We ran r2SCAN+rVV10 on a neutral In vacancy in In2BiSe (I41/amd) (In-rich) and found that its formation enthalpy is 0.75 eV. We ran r2SCAN meta-GGA on the (110) face of calcium gallium tin oxide (Ca23GaSn4O32) (Cm, no. 8) (remark: may be polar) and found that its surface energy γ is 0.76 J/m^2.